Computed values

We ran r2SCAN0 on WMoO6 in No. 4 and found that its calculated largest Eg near the Fermi energy is 3.475 eV and its calculated energy gap between occupied and unoccupied states is 3.475 eV.
When HfZr2TiO8 in No. 82 is calculated with HSE, the calculated largest Eg near the Fermi energy is 5.079 eV and the calculated energy gap between occupied and unoccupied states is 5.079 eV.
When a neutral vacancy on the platinum sublattice (VPt) in α-diplatinum silicide (24-atom cell, Si-rich growth conditions) is calculated with GGA-PBEsol, the formation energy E_f is 0.8 eV.
We ran GGA-PBEsol on the (100) surface of TiTa in Cmmm (6.5 Å film) and found that its specific surface energy is 2.3 J/m2.